reaction NbCp(CO)4* → Nb(CO)4* + (Cp)* on Si-terminated NbSi2(10-12)
functional: rev-vdW-DF2
remark: the barrier may be far too high, as the path may not begin at the reactant's lowest pose
Nb-C distance in the transition state (breaking bond): 2.74 Å
magnitude of the transition state's imaginary frequency (rigid slab): 50 cm-1
net Bader charge on the adsorbate in the transition state: -1.43 e
zero-point correction to the forward barrier: -0.07 eV